Calculated properties

r²SCAN+rVV10 gives a loss peak (mostly the bend of OH bonded to Si) in the infrared difference spectrum (after less before, reacting groups only, field normal to the surface, 20 cm-1 line width) of the step Zn-O-H* + HfCl4 → Zn-O-HfCl3* + HCl (earlier: ZnMe2 binds at O-H and loses Me as CH4, then H2O replaces the grafted group's Me with OH, releasing CH4) on (101)-oriented alpha-cristobalite SiO2 with 4.9 Q3 Si-OH surface sites per nm² (cell area 1.6 nm²) (remark: such values missed their lab check in r2SCAN+rVV10; the product may have lower forms) an ω_harm of 1152 cm⁻¹.